According to PET-OMat-S+D3(BJ) (machine-learned potential), Br5 Cl1 Ti3 in Cm, No. 8 has a bulk modulus K of 35 GPa.

At the DFT-LDA level, Br6 Cd1 In1 Rb1 in P312, No. 149 (remark: doubtful: it relaxed to a cell whose proportions differ from the given one's by over 8%) shows a bulk modulus K of 28 GPa.